According to transition-state theory on rev-vdW-DF2//r2SCAN+rVV10, the reaction O-H* + Mo(C6H6)2 → O-Mo(C6H6)(C6H6·H)* at a full inhibitor layer of (dimethylamino)trimethylsilane (bound by SiMe3(NMe2) + H* → SiC3H9* + C2H7N; 2.8 per nm²), less one molecule per cell, on amorphous SiO2 with 4.1 OH/nm² (A = 1.45 nm², P = 10 Pa) (remark: not checked against measurements; a structure isn't fully relaxed; one patch of a glass that a learned potential made; the slab has a lower form; with estimated vibrations) has a log10(r_fwd / s⁻¹) per site at 250 °C, reverse reaction neglected of -15.4.